DFT (r2SCAN) run on Rh2PtZn8 (Immm) finished: bare plasma frequency ωpl = 5.26 eV, square root of the mean-square Fermi velocity = 7.21 ×10⁵ m/s, resistivity–mean free path product (ρλ) = 13.4 ×10⁻¹⁶ Ω m², minimum plasma energy ħω_p = 3.73 eV, ωp,max = 6.45 eV, ρλ product along the best axis = 9.56 ×10⁻¹⁶ Ω m²
DFT (r2SCAN) run on Ba2Pd4AuIn3 (P-4m2) finished: bare plasma frequency ωpl = 4.03 eV, square root of the mean-square Fermi velocity = 5.70 ×10⁵ m/s, resistivity–mean free path product (ρλ) = 18.6 ×10⁻¹⁶ Ω m², minimum plasma energy ħω_p = 2.96 eV, ωp,max = 4.47 eV, ρλ product along the best axis = 15.5 ×10⁻¹⁶ Ω m²
DFT (r2SCAN) run on MgIrAl5 (P4/mmm) finished: bare plasma frequency ωpl = 4.84 eV, square root of the mean-square Fermi velocity = 7.23 ×10⁵ m/s, resistivity–mean free path product (ρλ) = 16.6 ×10⁻¹⁶ Ω m², minimum plasma energy ħω_p = 4.74 eV, ωp,max = 5.04 eV, ρλ product along the best axis = 14.5 ×10⁻¹⁶ Ω m²
DFT (r2SCAN) run on Ni-Pt-Cu compound NiPt3Cu2 (P4/mmm) finished: bare plasma frequency ωpl = 5.52 eV, square root of the mean-square Fermi velocity = 4.84 ×10⁵ m/s, resistivity–mean free path product (ρλ) = 8.93 ×10⁻¹⁶ Ω m², minimum plasma energy ħω_p = 3.94 eV, ωp,max = 6.16 eV, ρλ product along the best axis = 6.98 ×10⁻¹⁶ Ω m²